free pair of neutral molybdenum and lanthanum atoms, lowest electronic state found, relative to the separate atoms by scalar-relativistic MP2 (remark: not checked against measurements) -> interaction energy ΔE_int at 1.5 Å 22.44 eV
initially bare Cu(111), after adsorbing 4.6 N per nm², 0.66 nm² cell by r2SCAN+rVV10 (remark: a rebuilt layer, which a real surface needn't reach; this method missed its lab check on level shifts) -> work function 5.20 eV, work function change upon surface modification 0.25 eV